First-principles data

Rh2CdSn(110) slab (Fm-3m), 4.5 Å thick / PBEsol / surface energy σ 1.30 J/m^2
Be5Hf (P6/mmm), point defect Be_Hf^0, supercell size: 54 atoms / r2SCAN / electronic density of states near the Fermi level (within about 0.4 eV) 0.228 states/eV per atom
WHf3Se8 (Pmm2) / rev-vdW-DF2 / formation energy -0.97 eV atom⁻¹
MgGeN2 (magnesium germanium nitride) (P3m1), (11-20) face, 9.6 Å thick / PBE (remark: doubtful: it includes the strain energy of another functional's geometry) / surface energy σ 1.01 J/m^2
Pt3CuAl4 (R3), point defect Au_Cu, substitution level 1/4 / r2SCAN / cell length a 6.875 Å / unit-cell parameter c 8.455 Å / mean distance between the dopant and its 7 nearest neighbours 2.655 Å / relative change in volume per atom 1.141 %
ZrSnS4 (Imma), (110) surface, 10.2 Å film / PBE (remark: doubtful: it includes the strain energy of another functional's geometry) / surface energy σ 0.27 J/m^2
HfZrO4 (hafnium zirconate) (Cmmm) / PBEsol / mean atomic volume 12.5 A^3/atom
PtRu2GaAl2(100) slab (Cmmm), 8.5 Å thick / PBE / average nearest-neighbor distance 2.588 Å / distance between the top and bottom atomic planes of the slab 6.728 Å / minimum nearest-neighbour distance 2.565 Å
fluorite-type CoSi2 (Fm-3m), (111) surface, 15.3 Å film / LDA / E_vac − E_F 5.28 eV; vs expt.: CoSi2 (Fm-3m): work function = 4.62 eV (polycrystal)
TaSiC2(11-20) slab (R3m), 9.6 Å thick / PBE / electronic density of states near the Fermi level (within about 0.2 eV) 0.246 states/eV per atom
KO4I (I41/a), (001) surface, 13.0 Å film / PBE0@PBE / calculated E_g (direct) 5.296 eV
TlBiSeTe (R3m) / PBE0@PBE / calculated band-gap energy 0.91 eV